Computed values

When BaSr2Cu in No. 166 is calculated with SevenNet-l3i5 (machine-learned potential), the bulk modulus K is 19 GPa.

When a neutral Rb interstitial in RbMg4Sb3 in R-3m (32-atom cell, from the pure elements) is calculated with HSE06 (remark: doubtful: it includes the strain energy of another functional's geometry), the energy of formation is 1.87 eV.

We ran HSE06 on Mg3Pt7 (100) in No. 12 (t_film = 6.9 Å) and found that its vacuum work function is 4.16 eV.

We ran rMS-RPBEl on a neutral vacancy on the Al sublattice in Zr6InAl in No. 200 (supercell size: 32 atoms, reference: pure elements) (remark: doubtful: it includes the strain energy of another functional's geometry) and found that its energy of formation is 3.65 eV.

We ran MEAM (force field) on VPd in No. 129 (remark: doubtful: it relaxed to a cell whose proportions differ from the given one's by over 8%) and found that its elastic stiffness constant C44 is 76.19 GPa and its Poisson's ratio νH in the Hill approximation is 0.374.

We ran r2SCAN+SOC on Y2PtIn (110) in No. 123 (t_film = 7.5 Å) (remark: doubtful) and found that its electronic DOS in a window of about ±0.2 eV centered on the Fermi energy is 0.883 states/eV per atom.

We ran LDA on W3Cr in No. 225 and found that its calculated electronic band gap is 0.00 eV.

We ran PBEsol+DMFT on CsCl-type RhGa (110) (t_film = 6.4 Å) and found that its maximum long-time d-shell magnetic moment in the paramagnetic phase is 0.058 Bohr magnetons, its largest instantaneous d-shell magnetic moment is 1.176 Bohr magnetons and its quasi-particle mass in units of the bare band mass is 1.087.

We ran HSE06 on M-type GdTaO4 in C2/c and found that its calculated widest DOS gap near the Fermi level EF is 5.561 eV, its calculated highest occupied to lowest unoccupied eigenvalue gap is 5.561 eV and its maximum spin magnetic moment on a single atom is 6.937 Bohr magnetons.

We ran r2SCAN on ZrNi2In5 (100) in No. 139 (t_film = 6.5 Å) and found that its electronic DOS in a window of about ±0.2 eV centered on the Fermi energy is 0.539 states/eV per atom.

When Se on the Te site in Sr2TeH2 in No. 139 (1/9 substitution) is calculated with r2SCAN, the calculated widest DOS gap near the Fermi level EF is 2.106 eV and the calculated highest occupied to lowest unoccupied eigenvalue gap is 2.106 eV.

When Al on the Ge site in Ni7GeSb2P2 in No. 139 (1/4 substitution) is calculated with r2SCAN, the electronic DOS in a window of about ±0.4 eV centered on the Fermi energy is 0.395 states/eV per atom.